Computed values

According to r2SCAN+rVV10, the (100) surface of Cd4TeSe3 (P-43m) has a surface energy γ of 0.52 J/m².
According to r²SCAN, the (11-21) surface of ScOsGe (P-62m) has a surface energy γ of 1.90 J/m².
At the GGA-PBEsol level, a (3 2 1)-oriented surface of cubic V<sub>3</sub>Zn (No. 223) shows a surface energy γ of 2.60 J/m².
According to r²SCAN, a (2 1 1)-oriented surface of monoclinic Ti<sub>3</sub>Nb<sub>2</sub>Mo (No. 11) has a surface energy γ of 2.19 J/m².
At the r2SCAN+rVV10 level, a (0 0 1)-oriented surface of orthorhombic Rb<sub>2</sub>Zn<sub>3</sub>SiP<sub>4</sub> (No. 72) (remark: may be polar) shows a surface energy γ of 1.02 J/m².
According to r²SCAN, the (11-20) surface of Sr3(BO3)P (P63/mmc) has a surface energy γ of 0.85 J/m².
According to r²SCAN, a (2 1 0)-oriented surface of Heusler Co<sub>2</sub>MnSb has a surface energy γ of 1.82 J/m².
According to r2SCAN+rVV10, the (010) surface of RbCu2TaTe4 (Ama2) has a surface energy γ of 0.21 J/m².
According to r²SCAN, a (010) slab of double perovskite Sr2MgUO6 has a surface energy γ of 1.09 J/m².
At the r²SCAN level, a (10-10)-oriented surface of trigonal Fe<sub>2</sub>Co<sub>3</sub>Si (No. 164) shows a surface energy γ of 2.70 J/m².
According to r²SCAN, a (1 0 0)-oriented surface of tetragonal MnBe<sub>3</sub> (No. 123) has a surface energy γ of 2.65 J/m².
According to r²SCAN, a (0 1 0)-oriented surface of monoclinic Ag<sub>2</sub>ZnSiO<sub>4</sub> (No. 7) has a surface energy γ of 0.64 J/m².
According to r²SCAN, a (2 1 1) slab of Pd2NdO4 (I41/a) has a surface energy γ of 1.36 J/m².
At the r²SCAN level, the (110) surface of LiY6Ni2 (Immm) shows a surface energy γ of 0.83 J/m².
At the r²SCAN level, a (10-14)-oriented surface of rhombohedral Ti<sub>3</sub>Nb<sub>3</sub>Sn<sub>2</sub> (No. 155) shows a surface energy γ of 1.82 J/m².
At the r²SCAN level, a (0 1 1)-oriented surface of orthorhombic Nb<sub>2</sub>CuSi<sub>2</sub> (No. 71) shows a surface energy γ of 1.98 J/m².
According to r2SCAN+rVV10, a (2 1 0)-oriented surface of cubic Ag<sub>3</sub>TaTe<sub>4</sub> (No. 215) has a surface energy γ of 0.52 J/m².
According to r²SCAN, the (102) surface of AcAgSe2 (P21/c) has a surface energy γ of 0.48 J/m².
According to r²SCAN, a (1 4 1)-oriented surface of orthorhombic Y<sub>5</sub>Ga<sub>2</sub>O<sub>2</sub> (No. 74) has a surface energy γ of 1.12 J/m².
At the r²SCAN level, a (1 0 0)-oriented surface of tetragonal CuHg<sub>2</sub>BS<sub>4</sub> (No. 82) shows a surface energy γ of 0.30 J/m².
According to r2SCAN+rVV10, a (10-17)-oriented surface of rhombohedral RbCd<sub>4</sub>P<sub>3</sub> (No. 166) has a surface energy γ of 0.60 J/m².
According to r2SCAN+rVV10, the (110) surface of CaGeN2 (I-42d) has a surface energy γ of 1.66 J/m².
At the r2SCAN+rVV10 level, a (1 1 1)-oriented surface of monoclinic NbI<sub>3</sub>Cl (No. 12) shows a surface energy γ of 0.15 J/m².
At the r²SCAN level, a (0 1 1)-oriented surface of monoclinic Zr<sub>6</sub>Co<sub>2</sub>N (No. 14) (spin-paired calculation) shows a surface energy γ of 1.91 J/m².